Computed values

Calculations on the reaction O-[C3H9Si]* + Ir(acac)3 → O-Ir(acac)2* + [C3H9Si]acac (Ir(acac)3 = tris(acetylacetonato)iridium) at a full inhibitor layer of (dimethylamino)trimethylsilane (bound by SiMe3(NMe2) + H* → SiC3H9* + C2H7N; 2.8 per nm²) on a-SiO2 with a surface OH coverage of 4.1 per nm² (1.45 nm² cell) with rev-vdW-DF2//r²SCAN+rVV10 (remark: not checked against measurements; crowded by its periodic images; from a constrained structure, not a true saddle; one patch of a glass that a learned potential made; the slab has a lower form) yield an energy barrier with respect to the adsorbed state of 5.19 eV. Calculations on the etch step (*Si)2(*SiCl)SiCl + HF(g) → (*Si)2(*SiCl)SiF + HCl(g) (HF replacing Cl) on Si(100)-(2×1):Cl with one Cl per dimer atom (1.18 nm² cell) with r²SCAN+rVV10 (remark: this method missed its lab check on barriers) yield a reaction barrier measured from the adsorbed initial state of 1.06 eV, a transition state energy ETS referenced to the free reactants of 0.88 eV and a reverse activation energy relative to the adsorbed products of 1.22 eV.